DFT results

## Au2PbP2 (Cmcm), r2SCAN structure, axes a < c < b
r2SCAN with spin–orbit coupling + Boltzmann transport with a constant relaxation time results
remark: the same calculation in r2SCAN missed its lab check on Hall coefficients for a constant mean free path
weak-field ordinary Hall coefficient at 295 K with the magnetic field along the a axis: 3.96 ×10⁻¹⁰ m³/C
ordinary RH at 295 K (H ∥ b, low-field limit, negative if electron-like): -3.49 ×10⁻¹⁰ m³/C
initial slope dρ_H/dB of the ordinary Hall resistivity at 295 K for B ∥ c (negative if electron-like): -0.301 ×10⁻¹⁰ m³/C
ordinary RH at 295 K (low-field limit, directional average, negative if electron-like): 0.058 ×10⁻¹⁰ m³/C

## dehydrated a-SiO2 surface carrying free OH groups (1.4 per nm²) alongside strained, exposed Si atoms, O atom (in CO2; bonded to C; accepting an H bond from O) of reacted CO2 (inserted into a surface Si-O bond), adsorbed at an areal density of 0.69/nm²
r2SCAN+rVV10 results
remark: one small patch, and a learned potential made the glass; the surface is metastable, as it has a lower form; other products may be lower
O–C bond length: 1.20 Å
d(H···A) of the H-bond accepted from O: 1.95 Å
height z (z = 0 at the top heavy atom of the adsorbate-free surface): 0.2 Å

## gaseous PMe2(SMe), name: (methanethiolato)dimethylphosphine
CCSD(T)//ωB97X-D3(BJ) results
remark: not checked against measurements
first vertical ionization energy: 8.58 eV
adiabatic ionisation energy: 7.79 eV

## In-Ga-Zn oxide (amorphous, 2:2:1 metal atomic ratio), O atom (bonded to 2 In and 1 Ga at 1.89 to 2.12 Å), melt-quench model no. 6, without defects
LAK on r2SCAN geometries results
remark: such values missed their lab check; a learned potential made the glass
nuclear quadrupole coupling constant C_Q of ¹⁷O: 5.24 MHz

## MoO2* → MoO* + O* on Mo(321) precovered with 16.2 Si/nm², in-plane cell area 1.11 nm²
rev-vdW-DF2 results
remark: the barrier may be far too high, as the path may not begin at the reactant's lowest pose; the saddle has no imaginary mode on a rigid slab
Mo-O separation at the saddle point for the dissociating bond: 2.82 Å
Q_ads^TS (Bader, net): -1.30 e
ΔZPE‡ (forward): -0.02 eV

## Cu2O(100) with 5.6 bridging OH per nm² (a model of copper's native oxide), reaction [C4H9O3P]H* + Ru(EtCp)2 → [C4H9O3P]Ru(EtCp)* + EtCpH (Ru(EtCp)2 = bis(ethylcyclopentadienyl)ruthenium) at a full inhibitor layer of butylphosphonic acid (bound by BuPO3H2 + OH* → PC4H10O3* + H2O; 5.6 per nm²), 1.43 nm² cell, gas at 10 Pa
transition-state theory on HSE06-D3(BJ)//r2SCAN+rVV10 results
remark: not checked against measurements; a surface atom is drawn up, over an unknown barrier; from a constrained structure, not a true saddle; with estimated vibrations
log10 of the reactive sticking coefficient at 250 °C: -82.5

## (-113) twin boundary in m-HfO2
r²SCAN results
remark: not checked against measurements; may depend on the cell's size
grain boundary formation energy: 1.351 J/m2
excess volume normalized by grain boundary area: 0.13 Å

## a free-standing (101) film of 8 cation layers cut from polar orthorhombic (Pca21) Hf0.5Zr0.5O2, polar axis c, Hf and Zr in alternate planes, 1×2 cell, with 3 × (OH⁻ added on the positive face and H⁺ added on the negative face) per 74 Å² cell
r2SCAN+rVV10 results
remark: not checked against measurements; includes the effect of the field from its faces' net charge
excess stress per surface in the direction of the 5.04 Å cell edge (positive values tensile): 1.08 N/m
excess stress per surface transverse to the 5.04 Å cell edge (positive values tensile): 5.91 N/m
absolute excess shear stress per surface along the 5.04 Å lattice vector: 1.34 N/m

## pristine (100) surface of TiN, tricarbonyl(trimethylenemethane)ruthenium adsorbed on a full inhibitor layer of 1-hexyne (bound by BuCCH → C6H9* + ½ H2; 5.6 per nm²), 1.78 nm² supercell, gas pressure 10 Pa
transition-state theory on r2SCAN+rVV10 results
remark: not checked against measurements; its electronic state is in doubt; with estimated vibrations
log₁₀ of the equilibrium fractional surface coverage of the undissociated molecule at 250 °C, reactions excluded: -10.7

## boron at the coincidence-lattice interface of ruthenium (0001) with the titanium-terminated (111) face of TiN, interfacial solute density of one atom per 1.01 nm², 16:13 surface cells in coincidence at 13.9°, TiN side strained by 0.3% and 0.3%
r²SCAN results
remark: this method missed its lab check; an idealized interface, with no sites tried inside the TiN; the conductor would break within itself first
ΔW_sep per solute atom (Rice-Wang), solute on the Ru fracture surface, negative for embrittlement: -0.12 eV
W_sep(segregated) − W_sep(clean), solute on the Ru free surface: -0.02 J/m2

## SO2 on θ = 0.25 ML O (hcp hollows, 2×2) on Ru(0001), molecular adsorption, coverage 0.99 nm⁻²
rev-vdW-DF2 results
remark: not checked against measurements
E_ads (negative for stable adsorption): -1.75 eV

## W(110) (clean surface), N atom (in C8H23HfN4; bonded to 2 C and Hf, and to W of the surface; one of 3 alike) of reacted Hf(NMe2)4 (split into C8H23HfN4 (on W) and H (on W)), adsorbed at an areal density of 0.88/nm²
PBEsol ΔSCF on r2SCAN+rVV10 geometries results
remark: not checked against measurements; other products may be lower
BE(N 1s) + Φ(adsorbate-free surface) − BE(N 1s, N bonded to 2 C and Hf in Hf(NMe2)4 gas): 0.78 eV

## interstitial H in a stack of monoclinic HfO2(010) between TiN(001) electrodes with 3.7 more O per nm², 2.2 Å from the electrode's outer plane at interface 1, 9.4×10¹³ per cm²
LAK results
remark: one site in one model
defect-induced gain in Bader electrons of the electrode: 0.49
qB(H), the net Bader charge: 0.60 e

## InMe3 adsorbed on fluorinated monoclinic ZrO2(-111), with 18.0 F per nm², molecular adsorption, coverage 0.75 nm⁻²
r2SCAN+rVV10 results
remark: partly dissociated, with a bond stretched by over 18%; the surface is metastable, as it has a lower form; at best metastable, as a reacted form is lower in r2SCAN+rVV10; a bond of the surface opens
shortest bond length between an C atom of the adsorbate and an Zr atom of the surface: 2.33 Å
shortest bond length between an In atom of the adsorbate and an F atom of the surface: 2.28 Å
largest change in indium-carbon bond length on adsorption: 0.545 Å
largest change in carbon-hydrogen bond length on adsorption: 0.012 Å

## pristine anatase TiO2(101), etch step NF3(g) → F (on 1 Ti) + F (on 2 Ti) + NF (on 1 O), which frees NOF (NF3 breaking its N-F bond), surface area of 1.16 nm² per cell
transition-state theory on ωB97M-V//r2SCAN+rVV10 results
remark: not checked against measurements
log10 of the rate of passing over the activation barrier in s⁻¹ per available site, gas reactant at 1 Torr, 25 °C: -11.8
log10 of the rate of passing over the activation barrier in s⁻¹ per available site, gas reactant at 1 Torr, 250 °C: -6.0
log10 of the rate of passing over the activation barrier in s⁻¹ per available site, gas reactant at 1 Torr, 600 °C: -2.7
common logarithm of the elementary-step rate constant in s⁻¹ at 25 °C, referenced to the adsorbed state: -7.1
common logarithm of the elementary-step rate constant in s⁻¹ at 250 °C, referenced to the adsorbed state: 1.2
common logarithm of the elementary-step rate constant in s⁻¹ at 600 °C, referenced to the adsorbed state: 5.7

## aqueous conversion of [VO2F2(OH)]²⁻ (trigonal bipyramidal, singlet) to [VO2F2(OH)]²⁻ (square pyramidal, singlet)
ωB97M-V/SMD//B3LYP-D4 with 12 explicit outer waters and a learned potential's vibrations results
remark: not checked against measurements; unsure by about 10 kJ/mol
standard Gibbs energy difference (products − reactants) at 25 °C: 14.0 kJ/mol